Calculated properties

Within r2SCAN+rVV10, rhombohedral Y2CaK2Te5 (R3m) is found to have a density of 4.47 g/cm³, an energy above competing phases of 41 meV/atom and a cohesive energy of 4.20 eV/atom.
Within DFT-r2SCAN, orthorhombic AlGaCo4U4 (Pmmm) is found to have a density of 12.63 g/cm³, an energy above competing phases of 100 meV/atom, a cohesive energy of 4.87 eV/atom and a states at Fermi level of 0.98 per eV per atom.
monoclinic SnCu4Te4 (C2/m) was studied in r2SCAN+rVV10, where its density equals 6.94 g/cm³, its energy above competing phases equals 24 meV/atom, its cohesive energy equals 3.45 eV/atom and its states at Fermi level equals 0.46 per eV per atom.
CrVF8 (C2/m) was studied in r2SCAN+U+rVV10, where its density equals 3.62 g/cm³ and its energy above competing phases equals 116 meV/atom.
FePt (Imma) was studied in DFT-r2SCAN, where its density equals 14.96 g/cm³, its energy above competing phases equals 28 meV/atom, its cohesive energy equals 5.49 eV/atom and its states at Fermi level equals 0.45 per eV per atom. Measurements on FePt (tetraferroplatinum, tetragonal, P4/mmm) find a density of 15.16 g/cm³.
Within HSEsol, triclinic Cu15O20As2 (P-1) is found to have a density of 6.08 g/cm³ and an energy above competing phases of 29 meV/atom.
monoclinic Sn2SrSe5 (P21/m) was studied in DFT-r2SCAN, where its density equals 5.29 g/cm³, its energy above competing phases equals 46 meV/atom and its cohesive energy equals 3.49 eV/atom.
Y2Pt2Te5 (Pna21) (no spin) was studied in r2SCAN+rVV10, where its density equals 7.96 g/cm³ and its cohesive energy equals 4.66 eV/atom.
Within DFT-r2SCAN, trigonal Mo2TaN3 (P3m1) is found to have a density of 11.13 g/cm³, an energy above competing phases of 48 meV/atom, a cohesive energy of 6.37 eV/atom and a states at Fermi level of 0.28 per eV per atom.
MgSiO3 (Cmme) was studied in DFT-r2SCAN, where its density equals 2.39 g/cm³, its energy above competing phases equals 67 meV/atom and its cohesive energy equals 5.98 eV/atom. As measured, MgSiO3 (phase not stated) has a density of 3.19 g/cm³ (monoclinic).
cubic Sn3Bi2Se3 (Pm-3m) was studied in r2SCAN+rVV10, where its density equals 7.43 g/cm³, its energy above competing phases equals 147 meV/atom, its cohesive energy equals 3.16 eV/atom and its states at Fermi level equals 0.20 per eV per atom.
orthorhombic Ir2BiO7 (Imm2) was studied in r2SCAN+rVV10, where its density equals 9.02 g/cm³, its energy above competing phases equals 129 meV/atom, its cohesive energy equals 4.60 eV/atom and its states at Fermi level equals 0.41 per eV per atom.
Within DFT-r2SCAN, Y2CoNi9 (Pmma) is found to have a density of 7.95 g/cm³, an energy above competing phases of 10 meV/atom, a cohesive energy of 4.84 eV/atom and a states at Fermi level of 0.77 per eV per atom.
hexagonal BeSrSi (P63/mmc) was studied in DFT-r2SCAN, where its density equals 3.19 g/cm³, its energy above competing phases equals 42 meV/atom, its cohesive energy equals 3.75 eV/atom and its states at Fermi level equals 0.21 per eV per atom.
Within r2SCAN+U, Sr3Mo2O7 (C2/c) is found to have a density of 5.68 g/cm³ and an energy above competing phases of -3 meV/atom.
Sr4TaP (P-3m1) was studied in DFT-r2SCAN, where its density equals 3.47 g/cm³, its energy above competing phases equals 74 meV/atom, its cohesive energy equals 3.55 eV/atom and its states at Fermi level equals 0.60 per eV per atom.
Within DFT-r2SCAN, monoclinic Ta17CrN9 (Cm) is found to have a density of 15.16 g/cm³, an energy above competing phases of 67 meV/atom and a cohesive energy of 7.69 eV/atom.
NiS2 (P21/c) was studied in r2SCAN+rVV10, where its density equals 4.13 g/cm³, its cohesive energy equals 4.04 eV/atom and its states at Fermi level equals 0.046 per eV per atom. Measurements on NiS2 (vaesite, pyrite type, Pa-3) find a density of 4.45 g/cm³ (X-ray density from cell).
Within DFT-r2SCAN, rhombohedral Al3CoO6 (R32) (no spin) is found to have a density of 4.61 g/cm³ and a cohesive energy of 6.05 eV/atom.
monoclinic TiNiTe4 (P2/m) was studied in r2SCAN+rVV10, where its density equals 6.66 g/cm³, its energy above competing phases equals 139 meV/atom, its cohesive energy equals 3.71 eV/atom and its states at Fermi level equals 0.61 per eV per atom.
Co2HfSnO6 (P3) was studied in r2SCAN+U+rVV10, where its density equals 7.50 g/cm³ and its energy above competing phases equals 30 meV/atom.
orthorhombic WNbSrO6 (Amm2) was studied in DFT-r2SCAN, where its density equals 6.37 g/cm³, its energy above competing phases equals 57 meV/atom, its cohesive energy equals 6.52 eV/atom and its states at Fermi level equals 0.12 per eV per atom.
Within r2SCAN+rVV10, BiAs (C2/m) is found to have a density of 8.25 g/cm³, an energy above competing phases of 54 meV/atom, a cohesive energy of 2.78 eV/atom and a states at Fermi level of 0.11 per eV per atom.
orthorhombic CuBa5C2O2 (Immm) was studied in DFT-r2SCAN, where its density equals 4.25 g/cm³, its energy above competing phases equals 101 meV/atom, its cohesive energy equals 4.56 eV/atom and its states at Fermi level equals 0.47 per eV per atom.
Within r2SCAN+rVV10, Sn3Bi2 (R-3m) is found to have a density of 7.24 g/cm³, an energy above competing phases of 27 meV/atom, a cohesive energy of 3.07 eV/atom and a states at Fermi level of 0.08 per eV per atom.
Within DFT-r2SCAN, monoclinic PtSc4Si4 (C2/m) is found to have a density of 5.08 g/cm³, an energy above competing phases of 24 meV/atom, a cohesive energy of 5.49 eV/atom and a states at Fermi level of 0.50 per eV per atom.
Within DFT-r2SCAN, rhombohedral ScCaO2 (R-3m) is found to have a density of 4.01 g/cm³, an energy above competing phases of 90 meV/atom, a cohesive energy of 6.09 eV/atom and a states at Fermi level of 0.32 per eV per atom.
Within r2SCAN+rVV10, trigonal Au2SbI (P3) is found to have a density of 9.40 g/cm³, an energy above competing phases of 74 meV/atom, a cohesive energy of 3.03 eV/atom and a states at Fermi level of 0.17 per eV per atom.
monoclinic Hg2PbSe2 (C2/m) was studied in r2SCAN+rVV10, where its density equals 9.05 g/cm³, its energy above competing phases equals 60 meV/atom, its cohesive energy equals 2.29 eV/atom and its states at Fermi level equals 0.05 per eV per atom.
Within r2SCAN+rVV10, monoclinic Al3YS6 (P21/c) is found to have a density of 3.28 g/cm³, an energy above competing phases of 13 meV/atom and a cohesive energy of 4.95 eV/atom.
tetragonal Ti2Ba2Te5 (I4/mmm) was studied in DFT-r2SCAN, where its density equals 5.71 g/cm³, its energy above competing phases equals 317 meV/atom, its cohesive energy equals 3.86 eV/atom and its states at Fermi level equals 0.17 per eV per atom.
triclinic VCu2S2 (P-1) was studied in r2SCAN+rVV10, where its density equals 5.35 g/cm³, its energy above competing phases equals 125 meV/atom, its cohesive energy equals 4.49 eV/atom and its states at Fermi level equals 0.23 per eV per atom.